First-principles data

- FeRh2Ge (Fm-3m, cubic): EV93 density of states within about 0.2 eV of the Fermi level 1.133 states/eV per atom, mean Fermi velocity 2.075 10⁵ m/s, spin polarisation near the Fermi level -67.67 %, largest spin moment on one atom 3.071 μB